Crystal  Space group  System  Method  Remark  Result
ZB GaAs  -  Se_As-V_As pair, net spin 1 μB at charge -1 and 0 μB at charge -2, in a metastable form at charge -1  HSE06  one charge is never the lowest (negative U); the same atoms are lower as another defect; it has rearranged away from the named sites  (-/2-) CTL above the VBM 0.61 eV; (-/2-) CTL below the CBM 0.73 eV
Ga3AlP4  P-43m, no. 215  Ti_i, an ordered alloy  DD-RSH-CAM  this charge state isn't settled  nearest-neighbour distance d_NN of Ti (neighbour: P), charge +3 2.39 angstrom; nearest-neighbour distance d_NN of Ti (neighbour: Ga), charge +2 2.61 angstrom; nearest-neighbour distance d_NN of Ti (neighbour: Ga), charge +1 2.58 angstrom; nearest-neighbour distance d_NN of Ti (neighbour: Ga), charge 0 2.56 angstrom
breaking of the Ta-O bond in a cluster model of Ta2O5, TaO(OH)2-OTaO(OH)2, on reaction with NH3 in the aqueous phase  -  3 further explicit waters, etchant at 1 mol/L, a path on which the metal first binds the new group  ωB97M-V/SMD//B3LYP-D4  this method missed its lab check; includes the metal's uptake of water; the metal may hold too few waters; forms with a further bridge, which can be much lower, were left out  relative Gibbs energy of TS1 (Ta-N bond forming and H transfer, 25 °C, separated reactants taken as zero) -39.4 kJ mol⁻¹; free energy of the second transition state (Ta–O bond breaking) relative to the isolated reactants at 25 °C -35.9 kJ mol⁻¹
amorphous InGaZnO_x (In/Ga/Zn molar ratio 1/4/1)  -  O atom (neighbours Ga at 1.88 Å (which has 4 O), Zn at 2.03 Å (4 O), Zn at 2.03 Å (4 O), In at 2.14 Å (6 O)), defect-free, quenched sample 1, 1 eV broadening, energy scale calibrated to ZnO's measured peak  LAK with a full core hole on r²SCAN geometries  such values missed their lab check; a learned potential made the glass  O K-edge onset energy (σ = 0.25 Mb) 532.47 eV; center of gravity of the O K-edge absorption from 528 to 548 eV 538.85 eV; O K-edge XANES peak energy (peak 1 of 2) 533.9 eV; photon energy of O K-edge absorption peak 2 of 2 536.6 eV
beta-Si3N4  P63/m, no. 176  H_i-H_i pair, net spin 0 μB at charge +2 and 1 μB at charge +1  HISS  one charge is never the lowest (negative U); the pair isn't bound at some charges; one vibration describes it poorly; from an extrapolated curve; such barriers missed their lab check, and real ones can be far lower  classical electron capture barrier at charge +2 from the configuration coordinate diagram 0.01 eV; Marcus electron-capture barrier, q = +2 0.14 eV; Marcus barrier for hole capture in charge state +1 0.05 eV
hexagonal La2O3  P-3m1, no. 164  Zr_La-V_O pair, charge 0, spin 1/2, on the O site with 4 La at a mean 2.39 Å, about Cs symmetry, nucleus: La with 7 O at 2.36 to 2.69 Å, 3.99 Å from the atom with the most spin, mean of 2 alike  DD-PBE0 on HSE06 geometries  this charge is never the stable one  spin density integrated over the atom's Voronoi cell 0.005 electrons
the aqueous cleavage of the Ge-O bond of GeH(SiH3)2-OH (a cluster model of SiGe) by F⁻  -  3 further explicit waters, etchant at 1 mol/L, associative path  PBE0-D3(BJ)/SMD//B3LYP-D4  this method missed its lab check  free energy of the pre-reaction complex with respect to the isolated reactants at 25 °C 23.1 kJ mol⁻¹; relative Gibbs energy of the intermediate adduct (25 °C, separated reactants taken as zero) 49.7 kJ mol⁻¹; Gibbs energy ΔG of the post-reactive complex relative to the reactants at infinite separation (25 °C) 89.9 kJ mol⁻¹
B4 ZnO  -  Sb_Zn, net spin 1 μB at charge +2 and 0 μB at charge +1  DD-r²SCAN  one charge is never the lowest (negative U); such values missed their lab check  vertical photoluminescence energy for electron capture at charge +2 0.69 eV; vertical photoionisation energy for electron release from charge state +1 2.43 eV; vertical optical emission energy, defect to valence band, charge +1 before capture 0.92 eV; E_opt (vertical), hole photoionization to the valence band from charge +2 2.66 eV